{"formula": "YSc3InN5", "sg": "Cm", "xc": "PET-OMAD-S (machine-learned potential)", "mean atomic volume [Å3/atom]": 12}
{"formula": "Ge5Si3", "sg": "No. 156", "case": "uniaxial strain ∥ [0001]: -3.6%", "xc": "PBEsol", "mean lateral strain ε_lat [%]": 0.708}